Q: What does r2SCAN+rVV10 on rev-vdW-DF2 geometries give for an ordered monolayer of the amine C18H39N (R-NH2 → RNH2*, R = octadecyl) on bare Ni(111) (5.5 molecules per nm², 2 per cell) (remark: not checked against measurements; uncertain by about 0.2 μB)?
A: The Δμ_spin of the ferromagnetic slab (coated − uncoated) is -0.4 μB per molecule.